With r²SCAN+rVV10, we obtain for 4-methylamino-3-penten-2-one adsorbed on α-cristobalite SiO2(101) with 4.9 single silanols per nm² (non-dissociative adsorption, θ = 0.61 nm⁻²) a net Bader charge of the adsorbate of 0.09 e and a vacuum level shift ΔE_vac due to adsorption of -0.65 eV.
With rev-vdW-DF2, we obtain for Co(0001) with adsorbed CHOH (remark: some starts fell apart, so it may be short-lived) a net Bader charge of the adsorbate of -0.35 e, a ΔΦ_ads at an area of 0.85 nm² per adsorbate of -0.22 eV and an ω_max of the adsorbate (harmonic) of 3540 cm⁻¹.
Calculations on NH adsorbed on Ru(0001), with a full layer of H in fcc hollows (coverage 0.99 per nm², intact) with r²SCAN+rVV10 (remark: at best metastable, as a reacted form is lower in r2SCAN+rVV10; a bond of the surface opens) yield a net Bader charge of the adsorbate of -0.60 e, an adsorbate-induced work-function shift, Δφ of -0.38 eV and an unsigned net spin moment of the adsorbate by Hirshfeld population analysis of 0.00 μB.
Calculations on EtOH adsorbed on AlN(0001), with NH2 on three in four of the top Al atoms and NH3 on the rest (non-dissociative adsorption, θ = 1.00 nm⁻²) with r²SCAN+rVV10 (remark: the slab has an unscreened polarization field) yield a net Bader charge of the adsorbate of -0.05 e and a vacuum level shift ΔE_vac due to adsorption of 0.28 eV.
With r²SCAN+rVV10, we obtain for pyrrole adsorbed on Si(100)-(2×1), with one Cl on each dimer atom (coverage 0.85 per nm², intact) a net Bader charge of the adsorbate of 0.04 e and a vacuum level shift ΔE_vac due to adsorption of 0.16 eV.
Calculations on H2O(ads) on clean Cu(111) (non-dissociative adsorption, θ = 1.14 nm⁻²) with r²SCAN+rVV10 yield a net Bader charge of the adsorbate of 0.02 e and an adsorbate-induced work-function shift, Δφ of -0.57 eV.
With rev-vdW-DF2, we obtain for SiH2I2 adsorbed on Si-terminated PtSi(011) (axes b < a < c) precovered with 6.3 Cl per nm² (simulation cell of 1.58 nm² in the surface plane) (remark: the surface itself rearranges) a net Bader charge of the adsorbate of 0.03 e, a ΔWF on adsorption of 0.08 eV and an ω_max of the adsorbate (harmonic) of 2196 cm⁻¹.
Calculations on Ir(211) with adsorbed SiH with rev-vdW-DF2 yield a net Bader charge of the adsorbate of 0.89 e, a ΔΦ_ads at an area of 1.09 nm² per adsorbate of -0.08 eV and an ω_max of the adsorbate (harmonic) of 2117 cm⁻¹.
With r²SCAN+rVV10, we obtain for C2H4(ads) on clean Mo(110) (non-dissociative adsorption, θ = 0.89 nm⁻²) (remark: at best metastable, as a reacted form is lower in r2SCAN+rVV10) a net Bader charge of the adsorbate of -0.83 e and an adsorbate-induced work-function shift, Δφ of -0.39 eV.
Calculations on NH2 adsorbed on the (111) face of rhodium with an existing adlayer of 1.3 acac/nm² (1.57 nm² cell, acac: acetylacetonate) with rev-vdW-DF2 yield a net Bader charge of the adsorbate of -0.22 e, a ΔWF on adsorption of -0.19 eV and an ω_max of the adsorbate (harmonic) of 3412 cm⁻¹.
Calculations on Sc(N(CH3)2)2 adsorbed on Al/Sc-terminated Al3Sc(111) with rev-vdW-DF2 yield a net Bader charge of the adsorbate of 0.05 e, a ΔΦ_ads at an area of 1.16 nm² per adsorbate of -1.16 eV and an ω_max of the adsorbate (harmonic) of 3005 cm⁻¹.
Calculations on clean NiAl(110) with adsorbed TaCl5 (non-dissociative adsorption, θ = 1.08 nm⁻²) with r²SCAN+rVV10 yield a net Bader charge of the adsorbate of -1.19 e and an adsorbate-induced work-function shift, Δφ of 0.59 eV.
With rev-vdW-DF2, we obtain for SiI adsorbed on Si-terminated C49-TiSi2(021) (axes a < c < b) a net Bader charge of the adsorbate of -0.28 e, a ΔΦ_ads at an area of 1.36 nm² per adsorbate of 0.01 eV and an ω_max of the adsorbate (harmonic) of 370 cm⁻¹.
With r²SCAN+rVV10, we obtain for AlMe2Cl adsorbed on hydroxylated monoclinic HfO2(001), with 7.6 bridging OH per nm² (coverage 0.95 per nm², intact) a net Bader charge of the adsorbate of 0.08 e and a vacuum level shift ΔE_vac due to adsorption of 0.23 eV.
Calculations on CoCl_ad on the mixed Co–Si termination of CoSi(100) already covered by Si adatoms at an areal density of 15.4 nm⁻² (simulation cell of 1.17 nm² in the surface plane) with rev-vdW-DF2 yield a net Bader charge of the adsorbate of -1.05 e, a ΔWF on adsorption of 0.30 eV and an ω_max of the adsorbate (harmonic) of 305 cm⁻¹.
With rev-vdW-DF2, we obtain for atomic C adsorbed on Ni/Si-terminated NiSi(010) (axes b < a < c) a net Bader charge of the adsorbate of -1.86 e, a ΔΦ_ads at an area of 1.16 nm² per adsorbate of 0.03 eV and an ω_max of the adsorbate (harmonic) of 821 cm⁻¹.
With r²SCAN+rVV10, we obtain for AlMe2Cl adsorbed on hydroxylated wurtzite ZnO(0001), with 5.6 bridging OH per nm² (coverage 0.92 per nm², intact) (remark: the slab has an unscreened polarization field; at best metastable, as a reacted form is lower in r2SCAN+rVV10; a bond of the surface opens) a net Bader charge of the adsorbate of 0.09 e and a vacuum level shift ΔE_vac due to adsorption of 1.17 eV.
Calculations on O3/hydroxylated bixbyite In2O3(111), bridging OH density 3.4 nm⁻² (non-dissociative adsorption, θ = 0.56 nm⁻²) with r²SCAN+rVV10 yield a net Bader charge of the adsorbate of -0.28 e and a vacuum level shift ΔE_vac due to adsorption of 0.00 eV.
With rev-vdW-DF2, we obtain for atomic H adsorbed on Si-terminated CoSi2(111) precovered with 6.3 I per nm² (1.12 nm² cell) (remark: the layer rearranges into a lower form than its reference) a net Bader charge of the adsorbate of -0.30 e, a ΔWF on adsorption of -0.05 eV and an ω_max of the adsorbate (harmonic) of 1751 cm⁻¹.
With r²SCAN+rVV10, we obtain for clean In0.5Ga0.5As(110) with adsorbed HF (non-dissociative adsorption, θ = 0.69 nm⁻²) (remark: the alloy is an ordered stand-in) a net Bader charge of the adsorbate of -0.09 e and a vacuum level shift ΔE_vac due to adsorption of 0.05 eV.
With r²SCAN+rVV10, we obtain for benzene adsorbed on β-Si3N4(0001) with 6.0 F and 6.0 NH per nm² (non-dissociative adsorption, θ = 0.67 nm⁻²) a net Bader charge of the adsorbate of 0.04 e and a vacuum level shift ΔE_vac due to adsorption of -0.09 eV.
With rev-vdW-DF2, we obtain for SiCl2SiCl3 on tetragonal WSi2(112) with Si termination (remark: some starts fell apart, so it may be short-lived) a net Bader charge of the adsorbate of -0.27 e, a ΔΦ_ads at an area of 1.24 nm² per adsorbate of 0.37 eV and an ω_max of the adsorbate (harmonic) of 573 cm⁻¹.
Calculations on Ti(CH3)Cl2 adsorbed on Al-terminated Al3Ti(110) with rev-vdW-DF2 yield a net Bader charge of the adsorbate of -1.08 e, a ΔΦ_ads at an area of 1.4 nm² per adsorbate of 0.06 eV and an ω_max of the adsorbate (harmonic) of 2995 cm⁻¹.
With rev-vdW-DF2, we obtain for Ti(CH3CH(CH3)O)2(NH2) adsorbed on N/Ti-terminated TiN(100) a net Bader charge of the adsorbate of -0.21 e, a ΔΦ_ads at an area of 1.34 nm² per adsorbate of -0.55 eV and an ω_max of the adsorbate (harmonic) of 3450 cm⁻¹.